Simulation summary

compound & space group & method & remark & magnetic moment per atom [μB per atom] \\
\hline
monoclinic Cu$_{2}$SiS$_{3}$ & - & r²SCAN+rVV10 & - & 0.0 \\
full-Heusler Ni$_{2}$NbGa & - & r²SCAN & - & 0.0 \\
Cs2Mo3O10 & C2/c & r²SCAN & - & 0.0 \\
wurtzite gallium nitride & - & HSE06 & - & 0.0 \\
Ba2CaP2 & P21/c & HSE06 & - & 0.0 \\
Ag2 In2 S3 Se1 & C2 & HSE06 & - & 0.0 \\
Bi1 Si1 Te3 & P-31m & r²SCAN+rVV10 & - & 0.0 \\
SrMg3SiN4 & I41/a & r²SCANh & - & 0.0 \\
Mg1 Sb1 & P4/nmm & r²SCAN & - & 0.0 \\
Ba2La2O5 & P21/c & HSE06 & - & 0.0 \\
Ga1 Rh2 Ta1 & Fm-3m & PBEsol & - & 0.0 \\
H1 S2 Tb1 & P2$_{1}$/m & r²SCAN+rVV10 & 4f moments left out & 0.0 \\
Ba3 Ge1 O5 & I4/mcm & r²SCAN0 & - & 0.0 \\
Ag1 In1 S1 Se1 & I2$_{1}$2$_{1}$2$_{1}$ & r²SCAN & - & 0.0 \\
Zn2GeS4 & I-4 & HSEsol & - & 0.0 \\
CdGaSbTe & R3m & r²SCAN & - & 0.0 \\
Ni2Co(PO4)2 & P21 & r²SCAN+U & - & 0.0 \\
Na2 Se3 Si1 & Cmc2$_{1}$ & r²SCAN & - & 0.0 \\
Ag1 Ba1 In1 Sn2 & I4mm & r²SCAN & - & 0.0 \\
Al3 Ca2 F1 O6 & P-1 & r²SCAN+rVV10 & - & 0.0 \\
Ba3 Mn1 O5 & I4/mcm & r²SCAN+U & - & 0.0 \\
Br6 Ir1 Mg1 & C2 & r²SCAN & - & 0.1 \\
Ag1 Al2 Cu1 S4 & I-42m & r²SCAN+rVV10 & - & 0.0 \\
Ga1 Hf3 O1 & Cmcm & PBEsol & - & 0.0 \\
Ba1 Ga1 Pd1 & P2$_{1}$3 & r²SCAN & - & 0.0 \\
C4 Ta5 Ti1 & C2/m & r²SCAN & - & 0.0 \\
N3 P1 Si1 & P2$_{1}$ & HSE06 & - & 0.0 \\
Cl4 Os1 Sc4 & C2/c & r²SCAN & - & 0.0 \\
zinc silicon phosphide & P-4m2 & r²SCAN & - & 0.0 \\
Ce1 Si4 Th1 & I-4m2 & r²SCAN & the magnetic order is undecided & 0.0 \\
Tl3S2 & P21 & r²SCAN+rVV10 & - & 0.0 \\
tricalcium aluminate & R-3 & PBE0 & - & 0.0 \\